Simulation summary

[the study of adsorption in HSE06 (starting from r2SCAN's structures)] La3Fe5O12 (space group Ia-3d), (110) surface: E_ads of OH (HSE06) = -0.39 eV
[the study of adsorption in HSE06 (starting from r2SCAN's structures)] BaCd2O3 (space group No. 59), (110) face, slab: large: E_ads of OH (HSE06) = 1.40 eV
[the study of adsorption in HSE06 (starting from r2SCAN's structures)] Zn4O(AsO4)2 (space group No. 14), (11-1) face: E_ads of OH (HSE06) = 2.37 eV
[the study of adsorption in HSE06 (starting from r2SCAN's structures)] La2FeGaO6 (space group No. 14), (111) face: E_ads of OH (HSE06) = 0.41 eV
[the study of adsorption in HSE06 (starting from r2SCAN's structures)] ilmenite ZnSnO3, (0001) face: E_ads of OH (HSE06) = 2.43 eV
[the study of adsorption in HSE06 (starting from r2SCAN's structures)] alpha-Ti, (0001) face: E_ads of OH (HSE06) = -2.74 eV
[the study of adsorption in HSE06 (starting from r2SCAN's structures)] 2H-YCuO2 (space group P63/mmc), (10-10) surface: E_ads of OH (HSE06) = 0.52 eV
[the study of adsorption in HSE06 (starting from r2SCAN's structures)] Mg2VO3 (space group No. 164), (10-12) face: E_ads of OH (HSE06) = -0.99 eV